Simulation summary

a water molecule taken up intact or as two OH groups by an amorphous oxide of indium, gallium and zinc in the atomic ratio 2:1:2 (at a site beside a void where it rests at charge 0 as two hydroxyls, with O bonded to Ga at 2.10 Å, Zn at 2.19 Å, In at 2.28 Å, and O bonded to Ga at 1.92 Å, Zn at 2.20 Å, In at 2.22 Å, Fermi level at the conduction band minimum, against water vapour) was studied in HISS (remark: a learned potential made the glass; not checked against measurements, and a related check on crystals missed; without dispersion; one site in one model), where its formation energy in charge state 0 equals -0.26 eV.
Within r2SCAN-D4//ωB97X-D3(BJ), dissociative electron attachment to gas-phase MoOCl yielding O⁻ and MoCl (remark: not checked against measurements) is found to have a thermochemical threshold Eth(0 K) of 4.80 eV.
Within RPBE, pseudomorphic molybdenum on rhodium (110) (remark: the same calculation in r2SCAN+rVV10 missed its lab check on wetting) is found to have an incremental formation energy per atom of layer 1 vs. unstrained bulk metal (negative values indicate wetting) of 0.15 eV, a ΔE per atom for adding monolayer 2 from unstrained bulk metal of 0.31 eV, a ΔE per atom for adding monolayer 3 from unstrained bulk metal of 0.28 eV, a formation energy of the first monolayer per unit area, from the bulk metal and the bare substrate of 0.24 J/m^2, a −E_ads per atom for the first monolayer, relative to free atoms (positive = bound) of 5.50 eV and an energy of the substrate-capped first monolayer relative to the uncapped overlayer, per film atom of -0.73 eV.
CH2C(CH2)NH2 adsorbed on Mo/N-terminated β-Mo2N(001) was studied in rev-vdW-DF2 (remark: the program warned about an electronic state), where its shortest C-Mo distance (adsorbate C, surface Mo) equals 2.28 Å, its shortest N-Mo distance (adsorbate N, surface Mo) equals 2.21 Å, its longest intra-adsorbate C-C bond length equals 1.47 Å and its length of the C–N bond in the adsorbed state equals 1.45 Å.
Within r2SCAN ΔSCF, a Ga atom (with a share of the trapped electrons; neighbours O at 1.86, 1.88 and 1.93 Å; nearest metal Zn at 2.65 Å; 1.47 Å from the defect) at an O vacancy (charge 0; the missing O was bonded to 1 Ga and 2 Zn; nearest metals Ga at 1.5 Å, Zn at 1.7 Å, Zn at 1.7 Å, Zn at 3.4 Å and Zn at 3.4 Å) in amorphous In-Ga-Zn oxide (In:Ga:Zn = 1:1:4) (remark: not checked against measurements; a learned potential made the glass) is found to have a Ga 2p core-level binding energy shift relative to the Ga average in the defect-free film of 0.00 eV.
A P atom occupying a Ce lattice site (P(Ce)) in cubic CeO2 was studied in r2SCAN meta-GGA (remark: this charge state isn't settled), where its r_min(P–O), charge state q = 0 equals 1.57 Å and its off-centre displacement of the P atom at charge 0 equals 0.00 Å.
Within RPBE//rev-vdW-DF2, the (210) facet of TiSi (titanium silicide) (#62) (outer planes as cut: Si2/Si2/Ti2/Ti2 at depths of 0.0/1.6/1.8/2.3 Å, axes: 6.5 × 3.6 × 5.0 Å) (remark: not checked against measurements) is found to have a work function Φ of 4.9 eV.
tetragonal P42/nmc HfO2 with Mg substituting 3.12% of the cation sites and charge-compensating vacancies on 1.56% of the O sites (on a (111) polar-phase template at 0% epitaxial strain, in its own energetically favored orientation, one Hf31MgO63 quasirandom configuration) was studied in DFT (PBEsol) (remark: the same calculation in r2SCAN+rVV10 missed its lab check; the tetragonal cell is distorted, and is tetragonal only on average), where its direction-averaged clamped-strain static permittivity equals 32.4, its clamped static out-of-plane κ for a fourfold axis about 55° to the film normal equals 33.7, its smallest principal static relative permittivity, strain-clamped equals 24.1, its intermediate principal value of the clamped static dielectric tensor equals 33.1 and its ε_max^S (static, largest principal value) equals 39.9.
decomposition of adsorbed CCCHCCC to adsorbed CCHCC and adsorbed C2 on Al/Ir-terminated IrAl(110) was studied in r2SCAN+rVV10//rev-vdW-DF2 (remark: not checked against measurements), where its ΔE_rxn (species adsorbed separately) equals -0.07 eV.
LaPd2Ge2 (lanthanum palladium germanide) (#139) (geometry optimized at the r²SCAN level) was studied in HSE06 + Boltzmann transport with a constant mean free path (remark: the same calculation in r2SCAN missed its lab check), where its single-band carrier concentration at 295 K from the absolute value of the mean RH equals 7.27 ×10²² cm⁻³ and its Hall-effect mobility at 295 K per nm of carrier mean free path equals 0.696 cm² V⁻¹ s⁻¹.
the nickel–bromine neutral-atom pair in isolation (b = 0 trajectory on the lowest electronic state found, as a function of relative translational energy) was studied in scalar-relativistic CCSD(T) (remark: not checked against measurements), where its distance of closest approach at 1000 eV equals 0.575 Å.
Within harmonic transition-state theory on r2SCAN+rVV10//rev-vdW-DF2, CH3CH* → CH3C* + H* on the Al-terminated θ-CuAl2(001) surface (remark: the same calculation in rev-vdW-DF2 missed its lab check on barriers; the surface itself rearranges) is found to have a log10 of the forward rate constant in s⁻¹ at 200 °C of -1.5, a log10 of the forward rate constant in s⁻¹ at 300 °C of 1.1, a log10 of the forward rate constant in s⁻¹ at 400 °C of 3.0 and a log10 of the backward rate constant in site⁻¹ s⁻¹ at 300 °C and unit coverages of 5.0.